Computed values

MgGe2Se3 (space group Immm), positive charge carriers (holes) / HSE06+SOC / highest power factor over relaxation time (with a coefficient of at least 100 microvolt per K, 300 K) 6.2 ×10¹⁰ W/(m K² s) / highest power factor over relaxation time (with a coefficient of at least 100 microvolt per K, 600 K) 21 ×10¹⁰ W/(m K² s) / highest power factor over relaxation time (with a coefficient of at least 100 microvolt per K, 900 K) 72 ×10¹⁰ W/(m K² s)